First-principles data

Ge2ZrTiO6 (Fm-3m) by LAK (remark: doubtful) → m_h* (harmonic average over directions) 1.630 m_e
Ga3PAs2 (P3m1) by GGA-PBE → m_h* (harmonic average over directions) 0.091 m_e
SnSi4C5 (Imm2), under biaxial strain of +1% in the (001) plane, other dimensions fixed by GFN1-xTB (tight binding) (remark: doubtful) → m_h* (harmonic average over directions) 0.821 m_e
Mo2Se3Te (P3m1) by PBE+D2 → m_h* (harmonic average over directions) 1.104 m_e